First-principles data

crystal & theory & remark & point-defect segregation energy from bulk RuAl (negative if exothermic) [eV] \\
\hline
diffusion of the Al self-interstitial along the Σ9 (221)[1-10] symmetric tilt grain boundary in CsCl-type RuAl & RPBE & not checked against measurements; the defect's lowest form includes an antisite, and might come apart & -4.78 \\